| compound | symmetry | case | functional | remark | result |
|---|---|---|---|---|---|
| Cs2RbMnO4 | Imm2 | (100) surface, 15.7 Å film | GAM | - | ionization potential 2.65 eV |
| FeUSi | Pnma, orthorhombic | - | PBEsol | - | density of states within about 0.4 eV of the Fermi level 1.558 states/eV per atom |
| SbSeCl | R-3m, rhombohedral | free-standing 2D crystal, 1 ML | HSE06+D3 | - | cleavage energy 0.17 J/m2 |
| SnZrS3Te | P3m1, trigonal | neutral lithium interstitial (Li_{i}), 24-site supercell, all Δμ = 0 relative to the elemental phases | HSE06+D3(BJ) | doubtful: it includes the strain energy of another functional's geometry | formation energy -1.77 eV |
| Al4Ni2MoNb | P-4m2, tetragonal | neutral molybdenum-site vacancy (VMo), 32-site supercell, all Δμ = 0 relative to the elemental phases | SevenNet-0 (machine-learned potential) | - | formation energy 0.39 eV |
| ZnGePAs | I212121 | Si substituting for Ge, 1 in 8 | r²SCAN | - | substitution energy -0.31 eV |
| Ti2RhC | R-3m | (11-20) surface, 5.9 Å film | r²SCAN | - | density of states within about 0.2 eV of the Fermi level 0.542 states/eV per atom |
| ordered In0.8Ga0.2As0.6Sb0.4 | R3m, rhombohedral | - | MACE-MPA-0 (machine-learned potential) | without LO-TO splitting | highest zone-center phonon 207 cm-1 |
| CdK2SbH | P2_1/m, monoclinic | (100) facet, 14.1 Å thick layer | HSE06 | - | distance between the film's outermost nuclei 12.52 Å; shortest distance between two atoms 1.907 Å |
| Nb2CuO6 | P-1, triclinic | - | HLE16 | not the ground state | largest spin moment on one atom 0.499 μB |
| NiPtCoSi3 | R3m, rhombohedral | (11-20) facet, 5.6 Å thick layer | r2SCAN+rVV10 | doubtful: the cells may differ in a second way, such as a distortion that only some of them made, so their differences needn't come from the stated change | surface energy 1.96 J/m2 |
| ordered PbS0.25Se0.25Te0.5 | C2/m, monoclinic | (010) facet, 11.0 Å thick layer | r²SCAN | - | mean distance to the nearest neighbour 2.946 Å; distance between the film's outermost nuclei 9.174 Å; shortest distance between two atoms 2.815 Å |